## Ba2MgS3 (P-3m1)
TASK results
electron effective mass: 0.45 electron masses

## Hg3HfSe2Br6 (P21/c)
DFT-HSE06 results
computed smallest direct gap: 3.076 eV

## SrMnBi2 (I-4m2)
N12 results
magnetic moment: 0.00 μB per atom

## C5H4N2O2 (P21/m), at 1 GPa
HSE06+D3(BJ) results
computed band gap: 4.34 eV